Simulation summary

r²SCAN run on YZrAs2 (R-3m) finished: Wulff-averaged surface energy = 0.73 J/m², dominant facet family's share of the equilibrium crystal shape (ECS) area = 100 %, flatness of the Wulff construction = 1, particle elongation (Gibbs–Wulff construction) = 1.01, equilibrium morphology sphericity = 0.81, energy of formation of a 5 nm nanocrystal = -1.396 eV atom⁻¹
r2SCAN+rVV10 run on AlGe2AsO8 (Cmmm) finished: formation energy per atom = -2.07 eV atom⁻¹
r2SCAN+D4 run on RaSiN2 (Cmce) finished: net spin moment = 0.00 μB/atom
r²SCAN run on Nd12ScMg45 (R3m), H interstitial (remark: 4f moments left out) finished: Eb of one added H atom = 1.21 eV, ΔV on adding one H atom = 0.8 Å³, change in total magnetization of the cell upon insertion of one H atom = 1.28 Bohr magnetons
r²SCAN run on Mg3WO6 (R-3), neutral O vacancy, O-rich finished: E_form = 6.19 eV
r2SCAN+rVV10 run on Sb16Se21S3 (P-1) finished: formation energy per atom = -0.29 eV atom⁻¹
r²SCAN run on CuZnSc2GaO6 (R3m) finished: elastic shear modulus = 55 GPa, Young's modulus E = 150 GPa
r2SCAN+U run on Ni2Mo3O12 (Pbcn) finished: maximum local moment m_max = 1.04 Bohr magnetons, magnetization = 0.00 T, ferromagnetic stabilization energy relative to the lowest competing magnetic order = -2 meV per magnetic atom
r²SCAN run on Zr4AlC3 (P6_3/mmc) finished: γ (most stable face and termination, C-rich limit) = 1.99 J/m², Φ (lowest-energy face, lowest-energy termination, C-rich limit) = 4.54 eV
r2SCAN+rVV10 run on BiCu2SbS4 (Cm) finished: formation energy per atom = -0.32 eV atom⁻¹
r²SCAN run on K3VO3(O2) (Cm) finished: volume = 16.8 Å³ per atom
r2SCAN+rVV10 run on Ba19Se21 (C2/m) finished: net spin moment = 0.00 μB/atom
HSE06+D3 run on Dy2Mg2NiCuBi4 (Pmm2) finished: formation energy per atom = -0.62 eV atom⁻¹
r²SCAN run on CrB-type niobium monoboride (Cmcm), O interstitial finished: Eb of one added O atom = 0.44 eV, ΔV on adding one O atom = 10.5 Å³, change in total magnetization of the cell upon insertion of one O atom = 0.00 Bohr magnetons
r²SCAN run on NaW3C2N2 (R3m) finished: elastic shear modulus = 148 GPa, Young's modulus E = 370 GPa
r2SCAN+rVV10 run on AcSi2 (P4_2/mmc), (113) face finished: γ_surf = 0.92 J/m²